DFT results

r²SCAN gives TiV2SiC4 in Pmm2, #25 an average bond length from V to its 4 closest atoms of 1.942 Å.
HSE gives Zn6TaV3O16 in Cm, #8 an average bond length from V to its 4 closest atoms of 1.711 Å and an average bond length from Ta to its 4 closest atoms of 1.854 Å.